AM05 predicts that tetragonal CrPt4AuP (space group No. 123) has a magnetic moment per atom of 0.5 μB/atom.
mBEEF gives trigonal Fe5Ge (space group No. 164) a magnetic moment per atom of 2.0 μB/atom.
PBEsol gives cubic HfFe2 (space group No. 227) (in the HfMo2 lattice) a magnetic moment per atom of 1.3 μB/atom. Experimentally, unstrained HfFe2 (MgCu2 type, Fd-3m) has a saturation moment per atom of 0.973 μB.
PBEsol predicts that RuAgF6 (space group P-31c) (at 5 GPa) has a magnetic moment per atom of 0.4 μB/atom.
PBEsol gives trigonal WCrSi3C5 (space group No. 156) (in the WTiSi3C5 lattice) a magnetic moment per atom of 0.2 μB/atom.
PBEsol predicts that monoclinic Co4Ni3Cu (space group No. 10) has a magnetic moment per atom of 1.0 μB/atom.
HISS gives orthorhombic TaNb2Cr2N5 (space group No. 44) (external pressure of 15 GPa) a magnetic moment per atom of 0.5 μB/atom.
HSE06 predicts that hexagonal LaCeCu2Sn2 (space group No. 187) has a magnetic moment per atom of 0.2 μB/atom.
mTASK predicts that monoclinic RbCr5S8 (space group No. 12) (+1.5% (001) biaxial strain) has a magnetic moment per atom of 1.1 μB/atom.
HSE06 predicts that anti-ThCr2Si2-type Gd2BiO2 (+3% [100]/[001] shear strain) has a magnetic moment per atom of 2.8 μB/atom.
WC gives cubic TiCoPtAl (space group No. 216) a magnetic moment per atom of 0.4 μB/atom.
mBEEF gives trigonal Ni3Pd2Cu (space group No. 164) (external pressure of 3 GPa) a magnetic moment per atom of 0.6 μB/atom.